r²SCAN-D4//ωB97X-D3(BJ) gives the gas-phase dissociative electron attachment e⁻ + BMe(OMe)2 → B(OMe)2⁻ + CH3 (remark: not checked against measurements) a thermochemical threshold energy at 0 K of 3.90 eV.
r²SCAN with HSE06 band edges predicts that Br on N's site in α-Si3N4 (P31c) (on the 6c site with 3 Si neighbours at a mean 1.73 Å) (remark: a charge may not be stable; an unsure finite-size correction; the carriers may be the host's own; the host's gap may be too narrow) has a transition level above valence band (-2/-3) of 5.86 eV and a transition level below conduction band (-2/-3) of 0.28 eV.
r²SCAN with HSE06 band edges + a polaron self-interaction correction predicts that a Zr dopant on a Ge site in α-quartz germanium dioxide (remark: such peaks were too low in GaN) has an emission peak if radiative (electron capture at charge +1) of 2.50 eV.
DD-RSH-CAM predicts that interstitial Ru in 2H-molybdenum diselenide (remark: a lower state may be missing; this method missed its lab check on levels) has a zero phonon line (electron capture at charge +1) of 0.71 eV, a relaxation energy (electron capture at charge +1) of 0.09 eV, a mean phonon energy (electron capture at charge +1) of 26 meV, a lower bound on the Huang Rhys factor (electron capture at charge +1) of 3.6, a classical barrier to nonradiative capture (electron capture at charge +1) of 1.00 eV and an emission peak if radiative (electron capture at charge +1) of 0.61 eV.
HSE06 on r²SCAN+rVV10 geometries predicts that antipolar orthorhombic (Pbca) HfO2 with Ba on 3.12% of the cation sites and compensating vacancies on 1.56% of the O sites (clamped to the polar phase's (001) plane at -2% biaxial strain, in its own lowest orientation, one quasi-random Hf31BaO63 cell) (remark: not checked against measurements) has a theoretical band gap (counting any defect levels) of 5.80 eV.
r²SCAN on HSE06 geometries gives a pair made of Si on the C site and a C monovacancy in 4H-silicon carbide (4H polytype, charge +1, spin 1/2, on the quasi-cubic site of C and the quasi-cubic site of C, about C1 symmetry, nucleus: Si with 3 C at 1.87 to 1.92 Å and 1 Si at 2.56 Å, 3.3 Å from the atom with the most spin) (remark: the isotropic part lacks core polarization) an isotropic ²⁹Si hyperfine coupling a of -39.8 MHz and an axial ²⁹Si hyperfine coupling b (A∥ = a + 2b) of -6.90 MHz.
DFT (r2SCAN) gives a Zn atom (bonded to 5 O; 4.00 Å from the defect) at interstitial H (charge -1; as a hydroxyl; nearest metals Ga at 2.4 Å, Zn at 2.5 Å, Zn at 2.5 Å, Zn at 2.6 Å and Zn at 3.0 Å) in amorphous Ga-Zn oxide (Ga:Zn = 1:5) (remark: not checked against measurements; a learned potential made the glass; it may ionize in a larger cell; metals trap two of the electrons, and in HSE06 such forms are almost never as stable as charge +1; includes a lasting rearrangement of the glass; without the cell's charged background, about 0.2 eV higher per unit of positive charge; with the core hole its sign may differ) an initial-state Zn 1s binding-energy shift (relative to its element's mean in the defect-free film) of -0.11 eV and an initial-state Zn 1s binding-energy shift (relative to the same atom without the defect) of 0.14 eV.
transition-state theory on r²SCAN+rVV10 gives the reaction WCl5 → WCl4* + Cl* on amorphous Al₂O₃ with 7.2×10¹⁴ OH/cm² (1.11 nm² supercell, gas pressure 10 Pa) (remark: this method missed its lab check on sticking probabilities; a higher saddle may lie on the way; an unconfirmed saddle; includes a surface proton's move; one patch of a glass that a learned potential made; other bonds change too; the adsorbed molecule has a nearly broken bond; the slab has a lower form; with estimated vibrations) a log10 of the prefactor of the reaction from the adsorbed state in s⁻¹ (250 °C) of 13.7 and a log10 of the rate constant of the reaction from the adsorbed state in s⁻¹ (250 °C) of 8.6.